DFT results

[LDA] Cu6Hg3As4S12 in R3, neutral missing As atom (v(As)) (site 2 of 2), 25-atom cell, from the pure elements (remark: doubtful: it includes the strain energy of another functional's geometry): formation energy = 1.88 eV